{"compound": "Ga substituting for one Sc atom in the outermost atomic layer of Sc-terminated ScSi(010)", "system": "axes c < a < b", "method": "rev-vdW-DF2", "remark": "run without spin, though it may be magnetic", "height of Ga above the clean surface's top atoms [Å]": 0.33, "displacement of Ga from the lattice site [Å]": 0.33, "distance from Ga to the nearest Si [Å]": 2.83, "distance from Ga to the nearest Sc [Å]": 3.44, "Bader charge of Ga [e]": 0.14, "largest displacement of a host atom [Å]": 0.05}